DFT results

| crystal | method | result |
|---|---|---|
| Tl/InP(001) Schottky contact | r2SCAN | interfacial energy γ 0.750 J/m2 |
| R-3c Al2O3(0001)/R-3m Sr3V2O8(0001) stack | r2SCAN+rVV10 with HSE06 band edges | band offset VBM(Al2O3) − VBM(Sr3V2O8) -0.336 eV; band offset CBM(Al2O3) − CBM(Sr3V2O8) 2.63 eV |